DFT results

r2SCAN, Reuss's bound at 300 K predicts that MnCu4Sn intermetallic (space group F-43m, No. 216) has a Reuss bulk modulus at 300 K by r2SCAN of 117.0 GPa.

r2SCAN+rVV10 predicts that Ba2PrAsS2 (space group I4/mmm, No. 139) has a bulk modulus of 54 GPa.

r2SCAN, for the best-conducting or the mean polarisation gives Cs8Pt (space group I4/m) an energy of the lowest plasmon for the best-conducting or the mean polarisation of 1.82 eV.

PBEsol, for the best-conducting or the mean polarisation gives La8Mg2P3S6 (space group R-3m) (wavelength: 555, thickness: 200) an energy of the lowest plasmon for the best-conducting or the mean polarisation of 1.74 eV.

r²SCAN gives TiAg7Cd3Al3B4 (space group P3m1, No. 156) (spin-orbit: if heavy) a phonon-limited resistivity at 300 K along the best direction of 12.95 μΩ cm, a ratio of the highest to the lowest resistivity by direction of 2.48, a phonon-limited resistivity at 77 K by Ziman's formula in r2SCAN, with any correction for spin-orbit coupling of 2.24 μΩ cm, a rise of the phonon-limited resistivity with temperature at 300 K in r2SCAN, with any correction for spin-orbit coupling of 0.403 % per K, a Drude lifetime of the electrons at 300 K in r2SCAN, with any correction for spin-orbit coupling of 12.5 fs and a plasma energy in r2SCAN, with any correction for spin-orbit coupling of 4.91 eV.

r²SCAN gives Fe3Co4 intermetallic (space group P4/mmm, No. 123) a volume of 11.4 Å³/atom.

a learned potential, Reuss's bound at 300 K, on a structure that the potential relaxed and DFT didn't predicts that Pm3Pd20As6 (space group Fm-3m) has a Reuss bulk modulus at 300 K by a learned potential of 149.3 GPa.

r²SCAN gives the calcium rhenium oxide CaRe2O8 (space group P213, No. 198) a shear modulus of 10 GPa and a Young's modulus of 27 GPa.